Calculated properties

zinc-blende InP (F-43m), Mg on In's site next to interstitial H, charge 0, C3v symmetry, local vibrational mode: the 2nd highest of 8, shared by the defect's H and Mg, 2-fold degenerate | r2SCAN (remark: the cell may be too small) | mode kinetic energy fraction on the defect Mg 0.35 | mode kinetic energy fraction on the defect H 0.26 | squared amplitude of the normalized mass-weighted eigenvector on a P atom 2.46 Å from the defect Mg, largest of 3 such values 0.09 | fraction of the mode's kinetic energy on a P atom 2.46 Å from the defect's Mg atom (2nd largest fraction among 3 such atoms) 0.09 | mode KE fraction on one P at 2.46 Å from defect Mg (3rd highest of 3 values) 0.08 | mode KE fraction on one P (1.41 Å from defect H) 0.08
wurtzite gallium mononitride (No. 186), vacancy–phosphorus complex (V_Ga–P_N), charge -3, Cs symmetry, local vibrational mode: the highest of 3, in a phonon gap | r2SCAN | mode kinetic energy fraction on the defect P 0.72 | mode KE fraction on one Ga (2.23 Å from defect P) 0.12 | mode KE fraction on one Ga (2.25 Å from defect P) 0.09 | angle between the c axis and the displacement of the defect P atom 34 deg